Calculated properties

compound & system & functional & remark & result \\
\hline
aqueous cleavage of the Si-N bond of Si(NH2)2(OH)-NHSiH3 (a cluster model of silicon nitride) by H2O2 (keeping its O-O bond) & 3 added explicit waters, c(etchant) = 1 mol/L, along the associative path & ωB97M-V/C-PCM//B3LYP-D4 & this method missed its lab check; ωB97M-V's Si-N barriers are far below those from measured etch rates & Gibbs energy barrier at 25 °C (largest rise from the reactants or any minimum reached first) 62.9 kJ/mol; log10 of the Eyring rate per bond in s⁻¹ (25 °C, 1 mol/L of etchant) 1.8 \\
ζ-Nb$_{2}$O$_{5}$ & C$_{i}$ defect & DFT (r2SCAN) & a lower state may be missing & unpaired electrons (charge +4) 0.0; unpaired electrons (charge +3) 1; unpaired electrons (charge 0) 0.0 \\
Ir_Mo in free-standing monolayer 2H-MoSe$_{2}$ & - & r²SCAN+rVV10 & a lower bound, as the guest's own compounds aren't counted; not checked against measurements & formation energy when neutral (Mo-rich, with Ir from fcc Ir) 3.41 eV; formation energy when neutral (Se-rich, with Ir from fcc Ir) 1.37 eV \\
clean Rh(111) & S atom (in C2H5S; bonded to C, and to 3 Rh of the surface) of reacted EtSH (split into C2H5S (on Rh) and H (on Rh)), at a coverage of 1.01/nm² & PBEsol ΔSCF on r²SCAN+rVV10 geometries & its lab check passed, but had no case like this; other products may be lower & core-level S 2p3/2 binding energy (from the Fermi level, calibrated to one measured line) 162.99 eV \\